Calculated properties

At the rev-vdW-DF2 level, the reaction Ru(cyclo[C(CH2)CHCHCHCH])* → Ru* + cyclo[C(CH2)CHCHCHCH]* on Ru(0001) (remark: this method missed its lab check; DFT didn't follow the whole path) shows an activation energy from the adsorbed reactant of 0.46 eV.
At the RPBE//rev-vdW-DF2 level, the reaction MoO2F2* → MoO2F* + F* on Mo(110) precovered with 10.7 H per nm² (1.12 nm² cell) shows an activation energy from the adsorbed reactant of 0.52 eV, an ETS relative to the gas-phase reactant of -1.40 eV and a transition-state energy relative to that on the clean surface, both referenced to the gas phase of 0.62 eV.